crystal & symmetry & functional & remark & magnetic moment per atom [Bohr magnetons per atom] \\
\hline
Lu2PbC & P6_3/mmc, #194 & r2SCAN+rVV10 & - & 0.00 \\
Li5CuAs2 & Pmmn, #59 & r2SCAN+rVV10 & - & 0.00 \\
RbEuS4 & P4/nbm, #125 & r2SCAN+rVV10 & - & 0.00 \\
CaBN & C2/m, #12 & r2SCAN meta-GGA & - & 0.00 \\
Mg3Co4Si4 & I-43m, #217 & GGA-PBEsol & - & 0.00 \\
HgGeTe5 & I-4, #82 & r2SCAN+rVV10 & - & 0.00 \\
CsWO3(OH) & P21/c & GGA-PBEsol & - & 0.00 \\
BaIrGe3 & I4mm, #107 & r2SCAN meta-GGA & - & 0.00 \\
Pr2MgGe2 & P4/mbm, #127 & r2SCAN meta-GGA & 4f moments left out & 0.00 \\
ScMo2GaB4 & Pmmm, #47 & r2SCAN meta-GGA & - & 0.00 \\
Cu2ZnB2Se5 & C2, #5 & HSE06 hybrid DFT & - & 0.00 \\
Y2GaI2 & P-3m1 & r2SCAN+rVV10 & - & 0.00 \\
Ti3Ir2PtGa3 & P-62m, #189 & r2SCAN meta-GGA & - & 0.00 \\
TaO(PO4) & P4/n & r2SCAN meta-GGA & - & 0.00 \\
AlHfF7 & Cmme, #67 & r2SCAN meta-GGA & - & 0.00 \\
Tl3In3TeS2 & P31m & r2SCAN+rVV10 & - & 0.00 \\
Bi2Se3 & Fddd, #70 & r2SCAN+rVV10 & - & 0.00 \\
Nb2O5 & C2 & GGA-PBEsol & - & 0.00 \\
NaCaCu2O4 & Amm2, #38 & rev-vdW-DF2 & - & 0.00 \\
Tl2Ni2VS4 & C222, #21 & GGA-PBEsol & the magnetic order is undecided & 0.08 \\
Li2AlF5 & Immm, #71 & r2SCAN meta-GGA & - & 0.00 \\
monoclinic Li2ZrF6 & P2_1/c, #14 & r2SCAN meta-GGA & - & 0.00 \\
KAcS2 & R-3m & r2SCAN+rVV10 & - & 0.00 \\
TaVH4 & I41/amd & r2SCAN meta-GGA & - & 0.00 \\
K2Be2O3 & I2_13, #199 & r2SCAN+rVV10 & - & 0.00 \\
YBiNb2O8 & P2, #3 & r2SCAN+rVV10 & - & 0.00 \\
wurtzite ZnSe & P63mc & HSE06 hybrid DFT & - & 0.00 \\
PbSnI4 & C2/m, #12 & HSE06+D3 & - & 0.00 \\
RbSmTe2 & R-3m, #166 & r2SCAN+rVV10 & 4f moments left out & 0.00 \\
cubic antiperovskite Ca3BiN & - & r2SCAN meta-GGA & - & 0.00 \\
Ba2YbTl2H2 & I4/mmm, #139 & r2SCAN meta-GGA & - & 0.00 \\
CsZnI3 & P-1, #2 & r2SCAN meta-GGA & - & 0.00 \\